HF2⁻ cleavage of Si-O in Si(C6H5)(OH)2-OSiH3(aq), a cluster model of a low-κ film or a silane monolayer, 3 further explicit waters, etchant at 1 mol/L, associative path by LC-ωPBE-D3(BJ)/SMD//B3LYP-D4 (remark: this method missed its lab check; in ωB97M-V/SMD it lies below a neighboring minimum, so is no barrier from that side) => G_rel of the 2nd TS (H transfer, 25 °C, reference: reactants at infinite separation) 38.9 kJ mol⁻¹
β-Si3N4(0001) with NH2 and NH coverages of 6.0 and 6.0 nm⁻², etch step (*N)2(*NH)SnF + HF(g) + H2O(g) → (*N)2SnF2···*NH2 + H2O(g) (HF adding across the Sn-N back bond (to *NH), with H2O as the proton's relay; Sn in place of the reacting Si atom), 1.50 nm² cell by r²SCAN+rVV10 => zero-point energy term ΔZPE in the reaction barrier from the adsorbed state -0.10 eV, ΔZPE for co-adsorption of both molecules prior to reaction 0.17 eV
reaction Mn(CF3)(CO)4(g) + e⁻ → Mn(CO)4⁻(g) + CF3(g) by B2GP-PLYP-D3(BJ)//ωB97X-D3(BJ) (remark: not checked against measurements; the double hybrid and the other functionals disagree) => thermochemical onset at 0 K -0.63 eV
α-cristobalite SiO2(101) with 4.9 Q3 silanols per nm², etch step (*NH)3SiF + HF(g) + NH3(g) → (*NH)2SiF2 + *NH2 + NH3(g) (HF breaking the Si-N back bond, with NH3 as the proton's relay; NH in place of three of the site's O neighbours), 1.63 nm² cell by ωB97M-V//r²SCAN+rVV10 (remark: not checked against measurements) => net reaction energy including product desorption, relative to the separated reactants -0.52 eV, reaction energy from the separated reactants to the separated products, at the best site found -0.67 eV, energy of reaction from the isolated reactants to the adsorbed products, without desorption -1.06 eV, desorption energy (E_des) of the gas-phase product 0.54 eV
fluorinated monoclinic HfO2(-111) surface with 18.3 F atoms per nm², one impact of a neutral 25 eV Br atom, incident along the normal, on a line that passes 1.14 Å from F 1.0 Å above the top and 1.30 Å from Hf 0.5 Å below the top, slab at 0 K by RPBE on r²SCAN geometries (remark: not checked against measurements; one trajectory, not a mean; too near zero to tell its sign) => net impact-induced energy change after slab relaxation, counting departed species at rest and taking the unimpacted slab plus free projectile as zero -0.18 eV
bond scission in Ni(CH2CHCH2)2* to give Ni(CH2CHCH2)* and CH2CHCH2* on the NiAl(110) slab terminated by Al and Ni and precovered with nickel at 22.4 atoms/nm², 0.94 nm² cell by harmonic transition-state theory on r²SCAN+rVV10//rev-vdW-DF2 (remark: the same calculation in rev-vdW-DF2 missed its lab check on clean surfaces' barriers; the barrier may be too high, as the path starts above the reactants' lowest state; the saddle has no imaginary mode on a rigid slab; the surface itself rearranges; may include the slab's own magnetism; the layer rearranges into a higher form than its reference, and a lower one may exist; the saddle is mainly another motion than the bond's breaking; may be too fast, as any rise to the separated fragments isn't counted) => log₁₀ of the surface reaction probability per collision from the gas phase at 300 °C 0.0
reaction Ru(C6H6)(chd)* → Ru(cyclo[CH2CHCHCHCHCH])(C6H6)* + H* on Ru(10-15) precovered with 5.9 NH per nm², 1.69 nm² cell, chd: 1,3-cyclohexadiene by RPBE//rev-vdW-DF2 (remark: the layer rearranges into a higher form than its reference, and a lower one may exist; the barrier may be far too high, as the path may not begin at the reactant's lowest pose; the search may have missed a lower arrangement of the layer; DFT didn't follow the whole path; the reactant is unbound in this method, so this means little) => barrier height from the adsorbed reactant to the transition state 1.34 eV
GaMe3 adsorbed on fluorinated monoclinic ZrO2(001), with 7.5 bridging F per nm², coverage 0.93 per nm², intact by HSE06-D3//r²SCAN+rVV10 (remark: not checked against measurements) => E_ad (negative values indicate attraction to the surface) -1.13 eV
zinc-blende GaP [F-43m], Si on Ga's site next to Zn on Ga's site, charge 0, Cs symmetry, local vibrational mode: the highest of 3, mainly a stretch of P-Si by r2SCAN => fraction of the mode's kinetic energy localized on the defect's Si atom 0.56, kinetic energy distribution (KED) fraction for one phosphorus atom 2.26 Å from the defect's silicon 0.29, squared amplitude of the normalized mass-weighted eigenvector on a P atom 2.29 Å from the defect Si, largest of 3 such values 0.07, 2nd largest fractional contribution to the mode kinetic energy among the 3 P neighbours 2.29 Å away from the Si of the defect 0.02, 3rd highest kinetic energy distribution (KED) fraction among the 3 phosphorus atoms 2.29 Å from the defect's silicon 0.02, tilt of the defect Si atom's oscillation direction away from ⟨111⟩ 12 degrees
acetylacetone (enol) adsorbed on GaAs(110), with one OH on each top Ga and one H on each top As, coverage 0.74 per nm², intact by RPBE-D3//r²SCAN+rVV10 (remark: not checked against measurements; the surface is metastable, as it has a lower form) => E_ad (negative values indicate attraction to the surface) -0.74 eV
Si(111)–OH, recoil ejection of Si from the surface, kick along the outward normal to the Si atom, which has 4 Si-Si bonds to the surface and lies 2.92 Å below the highest atom, 1.15 nm² cell at 0 K, one trajectory after a recoil of 13.62 eV by r²SCAN molecular dynamics => instantaneous restoring force experienced by Si at time 52.84 fs 2.12 eV/Å, instantaneous restoring force experienced by Si at time 64.84 fs 1.59 eV/Å, instantaneous restoring force experienced by Si at time 79.84 fs 1.09 eV/Å, instantaneous restoring force experienced by Si at time 97.84 fs 0.59 eV/Å, instantaneous restoring force experienced by Si at time 120.34 fs 0.23 eV/Å
H-adsorbed Mo(100) (θ = 2.5 H/nm², initially adsorbate-free surface), 0.79 nm² cell by r²SCAN+rVV10 (remark: r2SCAN+rVV10's magnetism here may be an artefact) => initial mean Bader charge of surface Mo later bonded to 1 added H -0.10 e, mean QTAIM (Bader) atomic charge of surface Mo in the modified surface, 1 added H attached 0.17 e, mean interatomic distance, prior to modification, along the Mo–Mo back bonds that stay intact, for surface Mo binding 1 added H 2.713 Å, mean Mo–Mo back-bond length after modification, intact back bonds of surface Mo bonded to 1 added H 2.808 Å
free-standing (010) slab of monoclinic (P21/c) Hf0.5Zr0.5O2 with 6 cation layers, Hf and Zr in alternate planes, with 1 × (3 O replaced by 2 N) on each face per 27 Å² cell by r²SCAN+rVV10 (remark: not checked against measurements) => average M–O_4c bond length at the higher-vacuum-level surface 2.21 Å, average net Bader charge of O with 4 cation neighbors at the face with the higher E_vac -1.38 e
amorphous In-Zn-O with In:Zn = 2:1, O atom (bonded to 2 In and 1 Zn; 3.56 Å from the defect) at an O vacancy with one H 4.4 Å away (charge -1; as H on metal; the missing O was bonded to 2 In and 2 Zn; the metals nearest to the vacant site are In at 1.8 Å, In at 2.0 Å, Zn at 2.2 Å, Zn at 3.2 Å and In at 3.5 Å) by LAK on r²SCAN geometries (remark: such values missed their lab check; a learned potential made the glass; the structure isn't a minimum in HSE06; it may ionize in a larger cell; metals trap two of the electrons, and in HSE06 such forms are almost never as stable as charge +1) => ¹⁷O QCC (C_Q) 4.60 MHz
unmodified aluminum (111), ordered monolayer of the phosphonic acid C11H26NO3P (R-PO(OH)2 → RPO3H* + ½ H2, R = 11-aminoundecyl), 3.63 molecules per nm², 1 per cell by optB88-vdW on rev-vdW-DF2 geometries (remark: this kind of calculation missed its lab check; such changes were mostly too negative; noisy by about 0.05 eV; a thicker slab binds a little more weakly) => work function shift ΔΦ on coating -2.30 eV
rutile SnO2 [#136], pair made of a Ga substitutional on Sn and a F substitutional on O (Ga_{Sn}–F_{O}), charge +1, spin 1/2, about Cs symmetry, nucleus: Sn with 6 O at 2.02 to 2.21 Å, 2.21 Å from the atom with the most spin by PBEsol on HSE06 geometries => Voronoi atomic spin population ρ -0.006 electrons
α-Al2O3 [#167], pair made of a La substitutional on Al and a Hf substitutional on Al (La_{Al}–Hf_{Al}), charge +2, spin 1/2, about C1 symmetry, nucleus: O with 3 Al at 1.87 to 1.94 Å, 1 O at 2.08 Å and 1 La at 2.21 Å, 2.08 Å from the atom with the most spin by HSE06 => N_p↑ − N_p↓ in the atom's PAW sphere 0.322 electrons
the aqueous oxidation of the Si-H bond of SiH2(GeH3)-H (a cluster model of SiGe) by peracetic acid with HF, 3 further explicit waters, etchant at 1 mol/L, its parts already together, an alternative to the lowest path found, one-step oxidation by LC-ωPBE-D3(BJ)/SMD//B3LYP-D4 (remark: this method missed its lab check) => Gibbs free energy barrier at 25 °C (largest rise from the reactants or any preceding minimum) 156.0 kJ mol⁻¹
gaseous CH3GeH2SiCl(CH3)CH3 by ωB97X-D3(BJ) => dipole moment 1.82 D
4H-SiC [#186], pair made of an O interstitial defect and a Sc substitutional on Si (O_{i}–Sc_{Si}), 4H polytype, charge +1, C1 but nearly Cs symmetry, local vibrational mode: the highest of 2, mainly a stretch of C-O by r2SCAN (remark: the ground state's spin is unsure) => harmonic frequency ω 1211 1/cm, harmonic wavenumber after ¹⁶O → ¹⁸O isotopic substitution of the defect's oxygen 1183 1/cm, ω_harm (one ¹²C → ¹³C, 1.37 Å from defect O) 1186 1/cm
the reaction Co(tmeda)* → Co(CH3N(CH3)CH2CHN(CH3)CH3)* + H* on Co/Si-terminated CoSi2(110), tmeda: tetramethylethylenediamine by harmonic transition-state theory on r²SCAN+rVV10//rev-vdW-DF2 (remark: the same calculation in rev-vdW-DF2 missed its lab check on barriers) => log10(k_f/s⁻¹) at 200 °C 7.2, log10(k_f/s⁻¹) at 300 °C 8.4, log10(k_f/s⁻¹) at 400 °C 9.3, common logarithm of the rate constant of the back reaction in s⁻¹ per site, at 300 °C and unit coverages 3.7
V_S with NH added near the interface between amorphous HfO2 and monolayer WS2, 1.5 Å into the monolayer WS2 from interface 1 by HSE06+D3(BJ) (remark: one site in one model; shallow levels aren't counted; the passivant doesn't stay bonded at the defect; includes a wider rearrangement of the stack) => equilibrium charge state at E_F = E_VBM of monolayer WS2 1 e, equilibrium charge state (E_F at the 1L-WS2 CBM) 0.00 e
alpha-SnO, pair made of a H interstitial defect and a F substitutional on O (H_{i}–F_{O}), charge +2, C1 symmetry, local vibrational mode: the highest of 3, mainly a stretch of O-H by r2SCAN => change in harmonic wavenumber upon deuteration at the defect's H site -908.3 1/cm, harmonic isotopic frequency ratio ω_H/ω_D (D substituted for the H atom of the defect) 1.373, Δω_harm (¹⁶O → ¹⁸O at an O site 0.98 Å from the defect H) -11.1 1/cm
HF2⁻ attack on a TaO(OH)2-OTaO(OH)2 cluster representing Ta2O5 with Ta–O bond rupture in aqueous medium, 2 further explicit waters, etchant at 1 mol/L, a path on which the metal first binds the new group by LC-ωPBE-D3(BJ)/SMD//B3LYP-D4 (remark: this method missed its lab check; the metal has fewer neighbors than in many solids, so may react far more easily than its film; the metal may hold too few waters; ωB97M-V's barriers on metals are below measured ones; forms with a further bridge, which can be much lower, were left out) => Gibbs free energy barrier at 25 °C (largest rise from the reactants or any preceding minimum) 72.6 kJ mol⁻¹, log10 of the Eyring rate constant per bond (s⁻¹) at 25 °C and 1 M etchant 0.1
adsorbed W atom on free-standing monolayer 2H-WSe2 under 2% biaxial compressive strain by rev-vdW-DF2 => ground-state charge for electron chemical potential at midgap 0.00 e
outward diffusion of B at the Si-terminated ZrSi2(021) surface, axes c < a < b, 1.6 B atoms/nm², from its most stable site up to 2.58 Å deep to that on the surface by r²SCAN+rVV10 on rescaled rev-vdW-DF2 geometries (remark: not checked against measurements; metastable, as a structure with a displaced host atom lies lower; the saddle leads to a state with a displaced host atom) => E_a (overall, without ZPE) 0.48 eV
near-interface N vacancy in HfO2/GaN(0001), 6.2 Å into the GaN from interface 2, the N face, (000-1), of GaN against HfO2, total charge +2, reaction: H in the N vacancy → the vacancy + H on a nearby anion by HISS (remark: one path at one site in one model; an end point may not be fully relaxed; the path dips below its end; the products have a lower arrangement; not checked against measurements) => ΔE_rxn 1.57 eV
HN(CH3)2 on the mixed aluminum/ruthenium-terminated RuAl (110) surface by rev-vdW-DF2 => closest N(ads)–Ru(surf) contact 2.27 Å, intramolecular C–N bond length of the adsorbed species 1.48 Å
W adatom on the terminating Si layer of the C11b WSi2(101) slab, ideal cut, lowest-energy termination by r2SCAN (remark: not checked against measurements; uses lower magnetic states in which it wasn't relaxed; this ideal face wouldn't be stable in equilibrium) => Vineyard attempt frequency along [010] 8.6 THz, imaginary frequency of the transition state for diffusion along [010] (absolute value) 1.8 THz
amorphous In-Ga-O with In:Ga = 1:5, H atom (neighbours Ga at 1.52 Å (which has 3 O), In at 2.30 Å (6 O); nearest O at 2.19 and 2.60 Å) at interstitial H (charge -1; as H on metal; nearest metals Ga at 1.5 Å, In at 2.3 Å, Ga at 2.3 Å, Ga at 3.5 Å and Ga at 3.5 Å) by HSE06 on r²SCAN geometries (remark: such values missed their lab check, which had only other elements; a learned potential made the glass; usually not the lowest form at this charge; includes a lasting rearrangement of the glass) => ²H NMR quadrupolar coupling parameter C_Q 0.083 MHz, quadrupolar asymmetry parameter η_Q 0.24
Ti(N(CH3)2)2Cl adsorbed on Si/Ti-terminated Ti5Si3(0001) by rev-vdW-DF2 (remark: the program warned about an electronic state) => q_ads (Bader) -0.39 e, adsorption-induced work function shift Δφ for a surface area of 1.44 nm² per adsorbate -0.58 eV, top harmonic vibrational frequency of the adsorbed species 3018 1/cm
Al(CH3)3 adsorbed on Rh(211) precovered with 1.7 hfac per nm², 1.78 nm² cell, hfac: hexafluoroacetylacetonate by optB88-vdW//rev-vdW-DF2 (remark: the same calculation in rev-vdW-DF2 missed its lab check on clean surfaces; the layer rearranges into a higher form than its reference, and a lower one may exist; an adsorbed state may be short-lived; it may split as it lands; the layer has a lower arrangement that the search missed; the search may have missed a lower arrangement of the layer) => adsorption energy, with more negative values meaning stronger binding -2.12 eV